First-principles data

HSE06+D3(BJ) gives YGaTe3 (Cmc21) a lowest zone-centre optic mode frequency (negative when imaginary) of 28.02 cm^-1. HSE06 hybrid DFT predicts that AgCr₂BiCl₈ (I422, #97) (remark: not the ground state; without LO-TO splitting) has a maximum zone-center phonon frequency (no LO-TO splitting) of 301 cm^-1. DFT (PBEsol) predicts that BaLaCuS₃ (Cmcm, #63) has a lowest zone-centre optic mode frequency (negative when imaginary) of 55.16 cm^-1, an average high-frequency dielectric constant of 6.828 and a n∞ (orientational average) of 2.613. r2SCAN meta-GGA gives Cd₂Zn₃S₂Se₃ (Imm2, #44) (+1.5% biaxial strain in the (001) plane) a lowest zone-centre optic mode frequency (negative when imaginary) of 36.43 cm^-1, an average high-frequency dielectric constant of 6.133 and a n∞ (orientational average) of 2.476. r2SCAN meta-GGA predicts that HfThSi₂O₈ (I-4m2, #119) has a longitudinal wave speed cL in a polycrystal of 6.738 km/s, a transverse acoustic velocity vT in polycrystalline form of 3.443 km/s and a θD from the mean sound velocity of 500.7 K. r2SCAN meta-GGA predicts that TiIrCoIn (F-43m) (on the lattice of ScIrCoIn) has a magnetic moment per atom of 0.3 Bohr magnetons per atom. r2SCAN meta-GGA predicts that La₄N₂S₃ (C2/c, #15) (-1.5% uniaxial strain along [010]) has a volume of 24 Å^3/atom. rVV10 gives HfSn₂S₃Se₃ (R3, #146) a lowest zone-centre optic mode frequency (negative when imaginary) of 53.80 cm^-1. r2SCAN meta-GGA gives Zn₂SnSiO₆ (R3, #146) a static k value of 17. MACE-MPA-0 (machine-learned potential) predicts that Ti₃Te (Cmcm, #63) (remark: without LO-TO splitting) has a maximum zone-center phonon frequency (no LO-TO splitting) of 208 cm^-1. HISS predicts that BaAl₂PbO₆ (R-3, #148) has a c13 of 39.34 GPa, a c33 of 191.3 GPa, a c44 of 25.79 GPa, a Hill-averaged Poisson ratio of 0.298, a longitudinal wave speed cL in a polycrystal of 5.765 km/s and a transverse acoustic velocity vT in polycrystalline form of 3.092 km/s. AM05 gives CuPt-type PdAg a density of electronic states g(E) within roughly 0.4 eV on either side of the Fermi level of 0.986 states/eV per atom.